monoclinic PtSn3Se8 (C2/m)
functional: PBE+D3(BJ)
formation enthalpy: -0.37 eV per atom

trigonal Mo3Ta3C4 (P3m1)
functional: RPBE
remark: doubtful: it includes the strain energy of another functional's geometry
formation enthalpy: -0.31 eV per atom